Calculated properties

r2SCAN meta-GGA gives the (112) surface of D022 HfGa3 (I4/mmm) a surface formation energy of 1.37 J m⁻². r2SCAN meta-GGA predicts that the (101) face of LiSrSF (P4/nmm, #129) has a surface formation energy of 0.75 J m⁻². r²SCAN+rVV10 predicts that the (100) face of BaGa2SiTe6 (I222, #23) (alternative slab cut) has a surface formation energy of 0.33 J m⁻². r2SCAN meta-GGA gives the (111) surface of Mg2Ni6B (Fm-3m) a surface formation energy of 2.11 J m⁻².